DFT results

DFT (r2SCAN) predicts that La3Al4Si6 [P-3m1] has a ⟨ε2^inter⟩ (800–2500 nm) of 20.
DFT (r2SCAN) predicts that Sr2AgAl7 [P4mm] has an average Bader volume of Sr of 19.4 Å³, an average Bader volume of Ag of 31.0 Å³ and an average Bader volume of Al of 21.3 Å³.
DFT (r2SCAN) predicts that Cr2TeSe2 [Immm, no. 71] has an E_form of -0.59 eV/atom.
DFT (r2SCAN) gives AlCo8Fe4Si3 [R-3m, no. 166] an average Bader volume of Fe of 10.1 Å³, an average Bader volume of Co of 12.0 Å³, an average Bader volume of Al of 5.2 Å³ and an average Bader volume of Si of 11.9 Å³.
r²SCAN+rVV10 gives C8H10N8O4Zn2 [C2/c, no. 15] an average net Bader charge per Zn atom of 1.29 e, an average net Bader charge per C atom of 1.11 e, an average net Bader charge per O atom of -1.27 e, an average net Bader charge per N atom of -1.11 e and an average net Bader charge per H atom of 0.25 e.
DFT (r2SCAN) gives Cu2BiPrO2S2 [P4mm, no. 99] an E_form of -1.47 eV/atom.
r²SCAN+rVV10 gives BiAgP2Se6 [R-3, no. 148] a compression modulus of 27 GPa.
r²SCAN+rVV10 gives InPS4 [C2221, no. 20] an E_form of -0.46 eV/atom.
r²SCAN+rVV10 shifted to the HSE06 gap gives C14H12O3 [P-1, no. 2] a refractive index for 589 nm light polarised at an angle of 38° to the a-axis of 1.70, an index of refraction at 27° to the b-axis for a wavelength of 589 nm of 1.84 and a refractive index at 56° from [001] at a wavelength of 589 nm of 1.98.
DFT (r2SCAN) predicts that NaSiBO4 [P63, no. 173] has a band gap pressure coefficient of 71.0 meV/GPa, a calculated bandgap volume deformation potential αV of -6.55 eV, a calculated direct band gap deformation potential ∂Eg,dir/∂ln V of -6.55 eV and a bulk modulus B of 92.3 GPa.
DFT (r2SCAN) predicts that Ti2NbPd [P4/mmm] has a real permittivity ε′ at 633 nm of -9.3 and an imaginary permittivity ε″ at 633 nm of 25.
r²SCAN+rVV10 shifted to the HSE06 gap predicts that AlTe [C2/m] has a refractive index for 589 nm light polarised at an angle of 29° to the a-axis of 2.93, a n (E ∥ b, λ = 589 nm) of 3.04 and a refractive index at 46° from [001] at a wavelength of 589 nm of 3.08.